Computed values

amorphous InGaZnO4, In atom (bonded to 5 O; to 6 O without the defect; 3.50 Å from the defect) at an O vacancy holding one H (charge -1; as H on metal; the missing O was bonded to 1 In, 2 Ga and 1 Zn; nearest metals Ga at 2.0 Å, Zn at 2.0 Å, Ga at 2.2 Å, In at 2.4 Å and Zn at 3.3 Å) by HSE06 on r2SCAN geometries (remark: such values missed their lab check, which had only other elements; a learned potential made the glass; it may ionize in a larger cell; metals trap two of the electrons, and in HSE06 such forms are almost never as stable as charge +1) -> ¹¹⁵In quadrupolar coupling constant C_Q -235 MHz
α-cristobalite SiO2(101) with 4.9 single silanols per nm², surface O atom (bonded to H and Si, and to Ta of the adsorbate; level with the adsorbate-free surface's top heavy atom) beside the adsorbed product of the step O-TaCl4* + BEt3 → O-TaEtCl3* + BEt2Cl (earlier: TaCl5 binds at O-H and loses Cl as HCl), coverage 0.61 per nm² by r2SCAN+rVV10 (remark: the product may have lower forms) -> bond length d(O-H) 0.96 Å, bond length d(O-Si) 1.66 Å, oxygen–tantalum bond distance to the adsorbate 2.58 Å
reaction Ru(PhEt)(chd)* → Ru(cyclo[CH2CHCHCHCHCH])(PhEt)* + H* on Ru(0001) precovered with 7.5 O per nm², 1.59 nm² cell, PhEt: ethylbenzene, chd: 1,3-cyclohexadiene by RPBE//rev-vdW-DF2 (remark: any barrier to entering the layer is left out; the top lies below the separated reactants or products) -> E_TS relative to the gas-phase reactant 0.70 eV